In8Te2Se3S3 [Cm, no. 8], freestanding sheet, 1 layer by rVV10 => cleavage energy 0.32 J/m2
zirconium titanium nitride Zr2Ti3N5 [Immm, no. 71] by GGA-PBEsol (remark: without LO-TO splitting) => top zone-centre optical mode 598 cm^-1
Sc6Mn3AlGa2C3 [C2/m] by r²SCAN => ρ_calc 4.650 g/cc, average distance from each atom to its closest neighbor 2.223 Å, unit-cell edge length a 9.773 Å, b lattice parameter 6.411 Å, cell parameter along the c axis 7.400 Å, lattice angle β of the conventional cell 101.1 deg
magnesium cadmium tin oxide MgCdSn4O6 [Cm, no. 8], neutral V_O (next to 1 Mg and 3 Sn), 36-atom cell, from the pure elements by DFT-LDA (remark: doubtful: it includes the strain energy of another functional's geometry) => defect formation energy 4.93 eV
Nb2Pd9Bi [P4/mmm], Sc substituting for Nb, 1 in 4 by WC (remark: doubtful: it includes the strain energy of another functional's geometry) => substitution energy -2.37 eV
Hf-Co-Ag compound Hf4CoAg [P4/mmm, no. 123], (101) face, 9.1 Å film by HSE => calculated band gap Eg 0.00 eV
potassium sodium carbide KNaC2 [Pnma, #62], rubidium-on-potassium substitution, 1 in 8 by GGA-PBEsol => substitution energy 0.12 eV
Cs4Li3AgTi2Te8 [C2, no. 5] by GGA-PBEsol => E_f -0.92 eV atom⁻¹
hafnium nitride HfN, film, in (11-20) orientation,, about 8 Å thick, with Zr for the outermost Hf by r²SCAN => work function Φ 3.37 eV
iron palladium nickel nitride FePdNi2N [P4/mmm, no. 123], C_N, 1 in 6 by DFT-LDA (remark: doubtful: it includes the strain energy of another functional's geometry) => substitution energy 1.95 eV
Fe-Zn compound FeZn2 [I4/mmm, no. 139], (110) face, 5.5 Å film by r²SCAN => work function Φ 4.28 eV
palladium rhodium selenide PdRh2Se4 [Fd-3m, no. 227] by r²SCAN+rVV10 => E_f -0.47 eV atom⁻¹